Simulation summary

Within GGA-PBEsol, SrAuIn2Ge [I4mm] (remark: without LO-TO splitting) is found to have a highest Γ-point phonon frequency of 205 cm^-1.
Within rSCAN, Al$_{2}$BaNi$_{2}$ [C2/m, no. 12] (lattice fixed to that of BaNi$_{2}$Ga$_{2}$) is found to have a N(E) within ~0.2 eV of E$_{F}$ of 0.616 states/eV per atom.